Calculated properties

monoclinic Sc₂Ni₂Zn in C2/c by DFT-r2SCAN → interband part of Im ε(ω) at a photon energy of 0.5 eV 86, interband part of Im ε(ω) at a photon energy of 0.75 eV 51, interband part of Im ε(ω) at a photon energy of 1 eV 38, interband part of Im ε(ω) at a photon energy of 1.25 eV 29, interband part of Im ε(ω) at a photon energy of 1.5 eV 25, interband part of Im ε(ω) at a photon energy of 2 eV 18
cubic CoNiZnSn in F4̄3m by DFT-r2SCAN → Re εr at 633 nm wavelength 3.4, imaginary part of the relative permittivity at 633 nm 13